Computed values

1. MgHfN$_{2}$ in Pnma, No. 62, temperature: 300 K: r2SCAN meta-GGA lattice thermal conductivity κ$_{L}$ of an individual 100 nm crystallite along the a axis 7.3 W/m-K, phonon thermal conductivity in the b direction inside one 100 nm grain 16 W/m-K, phonon thermal conductivity in the c direction inside one 100 nm grain 5.2 W/m-K
2. Cd4Te3Se in P-43m, electrons: HSE06 + spin-orbit coupling Seebeck coefficient S at T = 600 K and doping concentration 1e+18 cm⁻³ -295 μV/K, Seebeck coefficient S at T = 600 K and doping concentration 1e+19 cm⁻³ -126 μV/K
3. Rb$_{2}$PtF$_{6}$ in P$\bar{3}$m1, No. 164, conduction-band electrons: r2SCAN + spin-orbit coupling (remark: The electrons are so heavy that they may hop rather than move in bands, which the calculation assumes) Seebeck coefficient S at T = 900 K and doping concentration 1e+18 cm⁻³ -845 μV/K, Seebeck coefficient S at T = 900 K and doping concentration 1e+19 cm⁻³ -647 μV/K, Seebeck coefficient S at T = 900 K and doping concentration 1e+20 cm⁻³ -448 μV/K, Seebeck coefficient S at T = 900 K and doping concentration 1e+21 cm⁻³ -247 μV/K
4. SrCaPb in Pnma: r2SCAN meta-GGA high-frequency relative permittivity 14.6, ionic dielectric constant 9.50, refractive index n 3.82, birefringence 0.120, sub-bandgap reflectance 0.342, α$_{e}$ 21.0 Å³ per formula unit
5. BaZn(SeO$_{4}$)$_{2}$ in R$\bar{3}$, No. 148, temperature: 300 K: r2SCAN meta-GGA phonon thermal conductivity along the a axis 2.2 W/m-K, phonon thermal conductivity along b 2.2 W/m-K, lattice thermal conductivity along [001] 1.5 W/m-K
6. K$_{5}$CuSb$_{2}$ in R$\bar{3}$m, No. 166, p-type conduction: HSE06 + spin-orbit coupling Seebeck coefficient S at T = 300 K and doping concentration 1e+18 cm⁻³ 502 μV/K, Seebeck coefficient S at T = 300 K and doping concentration 1e+19 cm⁻³ 307 μV/K, Seebeck coefficient S at T = 300 K and doping concentration 1e+20 cm⁻³ 141 μV/K, Seebeck coefficient S at T = 300 K and doping concentration 1e+21 cm⁻³ 79 μV/K
7. Rb$_{2}$CdCl$_{2}$F$_{2}$ in I4/mmm, No. 139: r2SCAN+rVV10 maximum phonon wavenumber 400 cm^-1, frequency of the uppermost LO branch as q → 0 374 cm^-1, average phonon wavenumber 146 cm^-1, Debye temperature θ$_{D}$ from the average phonon frequency 280 K, max. phononic bandgap width 7 cm^-1, zero-point energy 27.2 meV/atom
8. CsSmS$_{2}$ in R$\bar{3}$m, No. 166, temperature: 300 K: r2SCAN+rVV10 phonon thermal conductivity 3.6 W/m-K, phonon thermal conductivity of the isotopically pure crystal 3.7 W/m-K, polycrystalline lattice thermal conductivity (100 nm grain size) 2.6 W/m-K, phonon thermal diffusivity D$_{ph}$ 2.7 mm²/s, heat capacity at constant volume (C$_{v}$) 1.31 MJ/(m³ K), heat-capacity-weighted mean anharmonic linewidth relative to frequency (%) 1.7